DFT results

* near-interface arsenic vacancy in the Al2O3/Ga-terminated GaAs(001) stack, at 7.6 Å into GaAs off interface 1, the cation-terminated GaAs (001) upper face bordering Al2O3, with bonds to 4 Ga: HISS (remark: one site in one model; a metastable level in HSE06; the defect moves or rebonds away from this site; not converged with the cell's size; the same calculation in HSE06 missed its lab check) transition level above valence band of GaAs (-1/-2) 1.39 eV, transition level above valence band of GaAs (-2/-3) 0.67 eV